Calculated properties

Within r²SCAN ΔSCF, a F_O center in C-type Sc2O3 (charge -1, atom: O with 4 Sc at 2.02 to 2.10 Å, 4.3 Å from the defect) (remark: such values missed their lab check) is found to have an EB(O 1s) − EB(O 1s, perfect crystal) of -0.41 eV, an O 1s BE shift due to initial-state effects, relative to the perfect lattice of -0.36 eV and a screening contribution to the O 1s binding-energy shift with respect to the pristine crystal of -0.05 eV. decomposition of adsorbed MoO(CH2CHCHCH2) to adsorbed MoO and adsorbed CH2CHCHCH2 on the Mo(110) surface was studied in harmonic transition-state theory on r²SCAN+rVV10//rev-vdW-DF2 (remark: the same calculation in rev-vdW-DF2 missed its lab check on barriers), where its log10 of the reverse rate coefficient in s⁻¹ per surface site at 300 °C, for unit coverages of the reacting species equals 8.1. wurtzite GaN doped with 20.8% B on the cation sites (fully relaxed, one Ga38B10N48 SQS, uniform switching through the layered hexagonal (P6_3/mmc) structure) was studied in DFT-r2SCAN (remark: the same calculation in r2SCAN+rVV10 missed its lab check; real films switch at far lower fields), where its Ec,int from the path's maximum slope, forward direction equals 39.1 MV/cm and its intrinsic coercive field from max. dE/dP along the path, backward switching equals 37.4 MV/cm. acac-covered Ru(10-11) (1.59 nm² cell, acac: acetylacetonate) was studied in rev-vdW-DF2 (remark: not checked against measurements; a forced packing, past saturation), where its integral formation energy per adsorbate at 4.4 nm⁻² coverage, vs. CH4(g), H2O(g) and H2(g) equals 4.53 eV. Within DFT-r2SCAN, the V_O-Si_La complex in A-La2O3 (ground-state configuration in each charge state) (remark: the supercell may bias an open shell's anisotropy; not checked against measurements) is found to have an algebraically smallest eigenvalue of Pij, the elastic dipole tensor, in the +2 charge state with EF at the valence-band edge (positive if the crystal expands) of -12.6 eV, an elastic dipole P_mid (intermediate eigenvalue, positive for outward expansion of the crystal), charge +2, EF = VBM of -8.4 eV and a largest principal value of the elastic dipole tensor in charge state +2 with the Fermi level at the VBM (positive for lattice expansion) of 5.7 eV. A Ga atom (bonded to 4 O; 3.79 Å from the defect) at an O vacancy holding two H (charge 0; as two H on metals; the missing O was bonded to 1 In, 1 Ga and 1 Zn; nearest metals Ga at 1.9 Å, Zn at 2.3 Å, In at 2.5 Å, Ga at 2.8 Å and Ga at 3.1 Å) in InGaZnO4 (amorphous) was studied in HSE06 on r²SCAN geometries (remark: such values missed their lab check; a learned potential made the glass; includes a lasting rearrangement of the glass), where its nuclear quadrupole coupling constant C_Q of ⁷¹Ga equals 32.1 MHz. Within ωB97X-D3(BJ), gaseous SeCl4⁺ (doublet, in loosely held pieces, cation of: selenium tetrachloride) is found to have a minimum interatomic separation between Se and Cl of 2.095 angstrom. Within ωB97M-V/SMD//B3LYP-D4 with 12 explicit outer waters, the conversion of [NbO(OH)3(H2O)2] to [NbOF(OH)2(H2O)2] in water with uptake of HF and release of H2O (remark: not checked against measurements, and ωB97M-V/SMD's mean absolute error on binding constants is 1.8 log units) is found to have a decimal logarithm of the equilibrium constant K at 25 °C of 7.4 and a standard molar Gibbs energy of reaction at 25 °C of -42.3 kJ mol⁻¹. The H_i-Cl_C complex in 4H-SiC in P63mc, no. 186 (4H polytype, 0 charge state, C site with 4 Si neighbors at 1.88–1.90 Å) was studied in DFT-r2SCAN, where its Bader charge of one Si atom 0.5 Å from the defect center equals 2.72 e, its 3-atom average of the C net atomic charge (Bader) at 1.9 Å from the defect center equals -2.72 e, its 3-atom average of the Si net atomic charge (Bader) at 3.1 Å from the defect center equals 2.74 e, its 2-atom average of the Si net atomic charge (Bader) at 3.4 Å from the defect center equals 2.71 e, its 3-atom average of the C net atomic charge (Bader) at 3.6 Å from the defect center equals -2.71 e and its 4-atom average of the C net atomic charge (Bader) at 3.7 Å from the defect center equals -2.74 e. the gas-phase reaction Si(CH3)3(N(CH3)2) → Si(CH2)(CH3)(N(CH3)2) + CH4 was studied in ωB97M-V//PBE0-D3(BJ) (remark: this method missed its lab check on main-group barriers), where its ΔH‡(298 K), single step equals 345.4 kJ mol⁻¹. Within HSE06-D3(BJ)//r²SCAN+rVV10 with a CCSD(T) cluster correction, the etch step (*Ge)2(*GeH)GeH + HBr(g) → (*Ge)2(*GeH)GeBr + H2(g) (HBr replacing H) on (100) germanium with a 2×1 dimer reconstruction and every dimer atom singly H-terminated (cell area 1.28 nm²) (remark: r2SCAN+rVV10 missed its lab check on barriers; a lower path may exist) is found to have an activation energy Ea with respect to the adsorbed reactant state of 1.39 eV, a transition state energy ETS referenced to the free reactants of 1.15 eV, a backward activation energy Ea,b (adsorbed products as reference) of 2.05 eV and an overall activation energy (maximum energy rise from any state to any later state, desorption included) of 1.39 eV. Within r²SCAN+rVV10, Ge:ZrO2, monoclinic P21/c, with Ge on 6.25% of cation sites and uncompensated V_O on 3.12% of O sites (cell and ions relaxed to zero stress, single Zr30Ge2O62 SQS cell) is found to have an effective coordination number of Ge of 3.0, an average bond length of Ge of 1.963 angstrom, an effective coordination number of Zr of 6.6, an average bond length of Zr of 2.136 angstrom, an effective coordination number of O of 3.3 and an average bond length of O of 2.131 angstrom. a V_Se+V_Se pair on neighbouring sites spanning the layer of free-standing 1T-SnSe2 monolayer was studied in rev-vdW-DF2, where its thermodynamically stable charge state with the Fermi level at mid-gap equals 0.00 e. The reaction AsH3(g) → AsH2* + H* (dissociative adsorption) at the two atoms of one dimer (bare As and bare As) on clean GaAs(001) beta2(2x4) (top-dimer site, 2.55 nm² simulation cell) was studied in r²SCAN+rVV10, where its zero-point energy correction to the transition-state energy relative to the separated reactants equals -0.04 eV and its ZPE correction to the reaction energy, separated reactants → product equals 0.02 eV. Within ωB97M-V/SMD//B3LYP-D4, TS1 for Mo–O bond cleavage in MoO2(OH)-OMoO2OH (MoO3 cluster model) by aqueous H2PO4⁻ (3 further explicit waters, etchant at 1 mol/L, a path on which the metal first binds the new group; at this point: Mo-O forms and H transfer) is found to have a Wiberg bond index of the Mo–O bond to the leaving group of 0.77, an intrinsic atomic orbital (IAO) charge on the Mo center of 1.91 e, a net atomic charge of the leaving O from IAO population analysis of -0.82 e and a Mo-O Wiberg bond order (forming bond) of 0.10. Within HSE06 on r²SCAN geometries, an In atom (bonded to 6 O; 3.88 Å from the defect) at an O vacancy holding one H (charge -1; as H on metal; the missing O was bonded to 3 In and 1 Zn; nearest metals Zn at 1.9 Å, In at 2.2 Å, In at 2.6 Å, In at 3.1 Å and Zn at 3.7 Å) in amorphous In-Ga-Zn oxide (In:Ga:Zn = 1:1:2) (remark: such values missed their lab check, which had only other elements; a learned potential made the glass; metals trap two of the electrons, and in HSE06 such forms are almost never as stable as charge +1; includes a lasting rearrangement of the glass) is found to have a ¹¹⁵In NMR quadrupolar coupling parameter C_Q of -299 MHz.